crystal, system, functional, remark, result
bilayer of MoSiGeN4 (N-Ge-N-Mo-N-Si-N from the bottom) on MoSiGeN4 (N-Si-N-Mo-N-Ge-N from the bottom) in AbBcBbA AbBcBbA stacking, "stacking notation starts at the bottom, capitals mark anions", rev-vdW-DF2, not checked against measurements, energy vs. the AbBcBbA BcCaCcB stacking 57.43 meV per unit cell; spacing of the atomic planes bounding the van der Waals gap 3.408 Å
bilayer of WSiGeN4 (N-Si-N-W-N-Ge-N from the bottom) on WSi2N4 midway between AbBcBbA BcCaCcB and AbBcBbA CaAbAaC stacking, "stacking order: bottom → top, anions: uppercase, in-plane lattices: strained to match", rev-vdW-DF2, not checked against measurements, energy vs. the AbBcBbA BcCaCcB stacking 12.42 meV per unit cell; spacing of the atomic planes bounding the van der Waals gap 3.085 Å; potential step ΔV (upper minus lower vacuum) -545.0 mV
parallel bilayer of MoSi2N4 in AbBcBbA AbBcBbA stacking, "biaxial strain of -4%, stacking sequence read from the bottom up, capital letters denote anions", optB86b-vdW, not checked against measurements, energy vs. the AbBcBbA BcCaCcB stacking 45.11 meV per unit cell; spacing of the atomic planes bounding the van der Waals gap 3.367 Å
bilayer of WSiGeN4 (N-Si-N-W-N-Ge-N from the bottom) on MoSi2N4 midway between AbBcBbA BcCaCcB and AbBcBbA CaAbAaC stacking, "stacking order: bottom → top, anions: uppercase, in-plane lattices: strained to match", rev-vdW-DF2, not checked against measurements, energy vs. the AbBcBbA BcCaCcB stacking 12.27 meV per unit cell; spacing of the atomic planes bounding the van der Waals gap 3.079 Å; potential step ΔV (upper minus lower vacuum) -547.5 mV
parallel bilayer of WSi2N4 in AbBcBbA AbBcBbA stacking, "biaxial strain of -4%, stacking sequence read from the bottom up, capital letters denote anions", HSE06-D3(BJ) on r2SCAN+rVV10 geometries, "not checked against measurements; sensitive to the layer spacing, which this method didn't relax", energy vs. the AbBcBbA BcCaCcB stacking 77.67 meV per unit cell